DFT results

Re2AgO2F6 (C2/m, #12)
functional: r2SCAN meta-GGA
Fermi-level DOS including spin-orbit effects: 0.26 per eV per atom

VPdTe2 (Pmna, #53)
functional: r2SCAN+rVV10
shortest Pd–Te distance: 2.60 Å
shortest Pd–V distance: 2.78 Å

TiErGe (P4/nmm, #129)
functional: r2SCAN meta-GGA
Er 5d PDOS at E_F (states/eV/Er atom): 0.51
Ti 3d PDOS at E_F (states/eV/Ti atom): 0.47
Ge 4s PDOS at E_F (states/eV/Ge atom): 0.005
Ge 4p PDOS at E_F (states/eV/Ge atom): 0.095

SnZn2Rh4Si (P4/mmm, #123)
functional: r2SCAN meta-GGA
shortest Rh–Si distance: 2.54 Å
shortest Rh–Zn distance: 2.54 Å
shortest Rh–Sn distance: 2.72 Å

CeCs2P2S7 (C2, #5)
functional: r2SCAN+rVV10
number of 3p electrons per sulfur atom in filled states: 4.7
VBM-referenced center of mass of the occupied S 3p partial DOS: -3.12 eV

NpAgNa2Se4 (P2/m, #10)
functional: r2SCAN meta-GGA
total magnetic moment per atom: 0.26 Bohr magnetons per atom

RhEu2La (Cmcm, #63)
functional: r2SCAN meta-GGA
avg. Bader charge (La): 0.53 e
avg. Bader charge (Eu): 0.76 e
avg. Bader charge (Rh): -2.06 e

TcTlH2Cl8 (C2/m, #12)
functional: r2SCAN+rVV10
V_zz(H): 1.70 ×10²¹ V/m²
hydrogen electric field gradient (EFG) asymmetry parameter: 0.05
unsigned quadrupole coupling constant (QCC) of H: 0.118 MHz
highest NQR transition frequency for H: 0.090 MHz

PdCuSe4 (C2/m, #12)
functional: r2SCAN meta-GGA
ρλ along the worst axis: 29.7 ×10⁻¹⁶ Ω m²

monoclinic zinc diarsenide
functional: r2SCAN meta-GGA
number of 3d electrons per zinc atom in filled states: 10
VBM-referenced center of mass of the occupied Zn 3d partial DOS: -7.22 eV
number of 4s electrons per arsenic atom in filled states: 1.7
VBM-referenced center of mass of the occupied As 4s partial DOS: -11.20 eV
number of 4p electrons per arsenic atom in filled states: 3.8
VBM-referenced center of mass of the occupied As 4p partial DOS: -3.38 eV

HfWMn (Imma)
functional: r2SCAN meta-GGA
avg. Bader charge (Hf): 1.40 e
avg. Bader charge (W): -1.02 e
avg. Bader charge (Mn): -0.38 e

Ga2Mg2Se3S2 (P-3m1, #164)
functional: r2SCAN+rVV10 shifted to the HSE06 gap
calculated onset energy in excess of the band gap E_g: 1.03 eV
lowest photon energy with direct absorption coefficient α_dir ≥ 10 μm⁻¹: 3.50 eV
absorption coefficient at 589 nm from direct transitions: 0.24 per μm
photovoltaic efficiency limit of a 0.5 μm film from direct optical transitions: 11.2 %